* CaAl2Te4 (P-42m): r2SCAN+rVV10 (remark: doubtful) hole conductivity effective mass (directional harmonic mean) 0.844 m_0
* CClN (R3m): MVS hole conductivity effective mass (directional harmonic mean) 2.107 m_0
* LaKSeTe (R3m): DFT-r2SCAN hole conductivity effective mass (directional harmonic mean) 0.632 m_0, isotropic shear modulus μ (Hill approximation) 18.53 GPa, Young's modulus (Voigt–Reuss–Hill average) 46.15 GPa, C11 62.17 GPa, C12 18.29 GPa
* C12H4N2Se2 (P-1): r2SCAN+rVV10 (remark: doubtful) hole conductivity effective mass (directional harmonic mean) 2.835 m_0
* Ga4Al2As3P3 (P3m1): WC hole conductivity effective mass (directional harmonic mean) 0.183 m_0
* Bi4SSeTe4 (Cm): DFT (LDA) hole conductivity effective mass (directional harmonic mean) 0.348 m_0
* SrCaHf2O6 (P4/mmm), constrained to the SrPbHf2O6 lattice: rev-vdW-DF2 (remark: doubtful) hole conductivity effective mass (directional harmonic mean) 1.267 m_0
* rhombohedral perovskite BiAlO3, +2% equibiaxial strain in (10-10), other strain components zero: DFT-PBEsol (remark: doubtful) hole conductivity effective mass (directional harmonic mean) 2.085 m_0